First-principles data

| formula | theory | remark | zero-point correction to the barrier to pass through the sheet from where it lands (from above) [eV] |
|---|---|---|---|
| 1H-MoS$_2$ monolayer (free-standing) with one upper-face S replaced by O, plus one P atom | r2SCAN+rVV10 | bonds of the sheet break open; a trap on the path costs more to leave; the atom probably desorbs more easily than it passes | 0.00 |